Simulation summary

compound & system & theory & remark & net Ir growth per cycle (100 °C) [atoms/nm²] & net Ir growth per cycle (200 °C) [atoms/nm²] & net Ir growth per cycle (300 °C) [atoms/nm²] \\
\hline
thermal ALD of Ir on Ir(211) from Ir(MeCp)(cod), then N2H4 & doses: 10 Pa for 2 s then 100 Pa for 10 s, with 5 s purges, cod: 1,5-cyclooctadiene & a mean-field microkinetic model on r2SCAN+rVV10//rev-vdW-DF2 (worse than guessing on published processes) & this model missed its lab check; every site acts as a step edge in the model; the precursor already loosens a ligand as it lands; the model has no sink for the precursor's carbon, so any that stays limits growth; no growth of Ir, with solid C favoured; that may be false, as this functional puts deposition too far uphill & 0.00 & 0.00 & 0.00 \\